DFT results

With DFT-LDA, we obtain for PdNiSi (F-43m) a ΔEf of -0.2 eV per atom.